{"formula": "HfSnS2Se2", "sg": "P2/m", "xc": "LDA", "density of states within about 0.2 eV of the Fermi level [states/eV per atom]": 0.214, "shear modulus (Hill average) [GPa]": 22.55, "Young's modulus (Hill average) [GPa]": 58.40, "Poisson's ratio (Hill average)": 0.295}
{"formula": "ScPd2Al3", "sg": "P6/mmm", "xc": "HSE06", "calculated band gap [eV]": 0.00}
{"formula": "Si3TeO8", "sg": "C2", "case": "constrained to the TeSe3O8 lattice", "xc": "RS-DDH", "calculated smallest direct gap [eV]": 5.820}
{"formula": "ZrSn2S6", "sg": "P-31m", "case": "P-31m order with 33% unlike pairs", "xc": "LDA", "remark": "doubtful: it includes the strain energy of another functional's geometry", "energy relative to the P-31m order with 67% unlike pairs [meV/atom]": -53.32}